DFT results

| formula | space group | system | method | result |
|---|---|---|---|---|
| FeIrBr<sub>6</sub> | P-31c | at 600 kelvin | r2SCAN+U+rVV10 | lattice thermal conductivity 1.3 W m-1 K-1; isotope-pure lattice thermal conductivity (LTC) 1.3 W m-1 K-1; lattice thermal conductivity including grain-boundary scattering (100 nm grains) 1.1 W m-1 K-1; lattice thermal diffusivity (D<sub>lat</sub>) 0.84 mm²/s; isochoric heat capacity per unit volume 1.54 MJ/(m³ K); heat-capacity-weighted anharmonic linewidth-to-frequency ratio in percent 3.1 |
| WNbSr2N5 | Cmc21 | for T = 600 K | DFT (r2SCAN) | lattice thermal conductivity 2.3 W m-1 K-1; isotope-pure lattice thermal conductivity (LTC) 2.3 W m-1 K-1; lattice thermal conductivity including grain-boundary scattering (100 nm grains) 2.0 W m-1 K-1; lattice thermal diffusivity (D<sub>lat</sub>) 0.92 mm²/s; isochoric heat capacity per unit volume 2.53 MJ/(m³ K); heat-capacity-weighted anharmonic linewidth-to-frequency ratio in percent 4.5 |
| MgZnSe2 | Cm | at 300 K | r2SCAN+rVV10 | phonon thermal conductivity along the a axis 12 W m-1 K-1; lattice thermal conductivity along the b axis 13 W m-1 K-1; lattice thermal conductivity along the c axis 12 W m-1 K-1 |
| MgPdTeO6 | P-31c | at 600 K | DFT (r2SCAN) | lattice thermal conductivity 7.6 W m-1 K-1; isotope-pure lattice thermal conductivity (LTC) 7.7 W m-1 K-1; lattice thermal conductivity including grain-boundary scattering (100 nm grains) 5.6 W m-1 K-1; lattice thermal diffusivity (D<sub>lat</sub>) 2.3 mm²/s; isochoric heat capacity per unit volume 3.36 MJ/(m³ K); heat-capacity-weighted anharmonic linewidth-to-frequency ratio in percent 2.1 |